Calculated properties

[r²SCAN+rVV10] amorphous Al2O3 (7.2 OH per nm²) with Ru(EtCp)2 chemisorbed at a surface O-H site as O-Ru(EtCp)* after loss of one ethylcyclopentadiene molecule, reaction Ru(EtCp)* + H2 → RuH* + EtCpH, lateral cell area: 1.11 nm² (remark: not checked against measurements; a lower path may exist; a structure isn't fully relaxed; one patch of a glass that a learned potential made; the reference surface relaxed to a lower form; the slab has a lower form): transition-state energy relative to the separated reactants = 1.10 eV
[optB88-vdW//r²SCAN+rVV10] bare Ru(0001), reaction SiH2(NEt2)2 → SiH(NEt2)2* + H* (SiH2(NEt2)2 = bis(diethylamino)silane) at a full inhibitor layer of aniline (bound by aniline → C6H6N* + ½ H2; 1.9 per nm²), less one molecule per cell,, 1.57 nm² cell (remark: not checked against measurements; from a constrained structure, not a true saddle): transition-state energy relative to the separated reactants = -3.22 eV